DFT (PBEsol) predicts that a (100)-oriented tetragonal Sr<sub>2</sub>MgRhO<sub>6</sub> surface (I4/m) (5.5 Å slab) (remark: not the ground state) has a largest spin moment on one atom of 1.000 μB, a density of states within about 0.2 eV of the Fermi level of 0.432 states/eV per atom and a spin polarisation near the Fermi level of -16.23 %.
DFT (r2SCAN) gives a (100)-oriented tetragonal CrFe<sub>3</sub>Ir<sub>4</sub> surface (I4/mmm) (3.7 Å slab) (remark: doubtful) a work function of 4.98 eV.
SOGGA predicts that the (10-10) surface of NaLiNb2Se4 (P-3m1) (15.1 Å film) has a work function of 4.30 eV.
hybrid DFT (HSE06) gives a Sc dopant on a Ti site (Sc<sub>Ti</sub>) in tetragonal Ag<sub>2</sub>CuTiS<sub>4</sub> (I-42m) (1 of 4 replaced) a density of states within about 0.4 eV of the Fermi level of 0.487 states/eV per atom.
hybrid DFT (HSE06) predicts that the (110) surface of Sc5Sb4S (I4/mmm) (5.7 Å film) has a computed band gap of 0.00 eV.
PBEsol+SOC gives the (001) surface of NpS2 (P4/nmm) (14.9 Å film) a computed band gap of 0.00 eV.
r2SCAN0 gives a Mo dopant on a Sn site (Mo<sub>Sn</sub>) in atokite (Pd<sub>3</sub>Sn) (1 of 8 replaced) (remark: doubtful) a net spin moment of the cell of 2 μB.
PET-OMat-S (machine-learned potential) predicts that the (100) surface of BaAuZnGa2 (I-4m2) (9.2 Å film) has a surface energy of 0.55 J/m2.
MACE-MPA-0 (machine-learned potential) predicts that an Au dopant on a Fe site (Au<sub>Fe</sub>) in hexagonal Hf<sub>2</sub>Fe<sub>3</sub>Pt (P6<sub>3</sub>/mmc) (1 of 18 replaced) has a substitution energy of 0.44 eV.
DFT (PBEsol) gives a (10-10)-oriented film of LiTl<sub>2</sub>TiCl<sub>6</sub> (about 12 Å thick, orientation given in the ordered crystal's axes, with fluorine in place of the outermost chlorine) an electron affinity of 3.69 eV.
DFT (r2SCAN) predicts that a Pt dopant on a Pd site (Pt<sub>Pd</sub>) in rhombohedral Pd<sub>3</sub>Te<sub>8</sub> (R-3) (1 of 9 replaced) has a density of states within about 0.4 eV of the Fermi level of 0.504 states/eV per atom.
r2SCAN+rVV10 predicts that neutral Zn on the Ni site (Zn<sub>Ni</sub>) (site 1 of 2) in hexagonal TaNi<sub>6</sub>Zn (P-6m2) (24-atom supercell) (remark: doubtful: the average over energy may be far from the value at the Fermi level itself, and can even change the other way) has a density of states within about 0.4 eV of the Fermi level of 0.564 states/eV per atom.
r2SCAN0 predicts that a Ru dopant on a Zn site (Ru<sub>Zn</sub>) in stannite Cu<sub>2</sub>ZnSiTe<sub>4</sub> (1 of 5 replaced) has a net spin moment of the cell of 2 μB and a largest spin moment on one atom of 1.538 μB.
HSEsol predicts that monoclinic TiMoS<sub>2</sub>SeTe (Pm) has a computed band gap of 0.00 eV.
DFT (PBEsol) predicts that a Re dopant on a Hf site (Re<sub>Hf</sub>) in hexagonal dihafnium sulfide (Hf<sub>2</sub>S) (P6<sub>3</sub>/mmc) (1 of 16 replaced) has a substitution energy of 2.21 eV.
DFT (r2SCAN) predicts that an Al dopant on a Zn site (Al<sub>Zn</sub>) (6-fold site) in monoclinic Y<sub>2</sub>AuZn<sub>5</sub> (P2<sub>1</sub>/m) (1 of 20 replaced) has a substitution energy of -0.11 eV.